At the r²SCAN ΔSCF on r²SCAN+rVV10 geometries level, a surface Mg atom (bonded to 5 O, and to N of the adsorbate; 0.1 Å above the adsorbate-free surface's top heavy atom) beside intact adsorbed NH3 on bare MgO(100) surface (adsorbed at a surface density of 0.71 × 10¹⁴ per cm²) shows a core-level Mg 2p3/2 binding-energy shift (relative to the substrate's own line) of 0.40 eV, an initial-state part of the Mg 2p3/2 shift (relative to the substrate's own line) of 0.16 eV and a final-state (screening) part of the Mg 2p3/2 shift (relative to the substrate's own line) of 0.24 eV.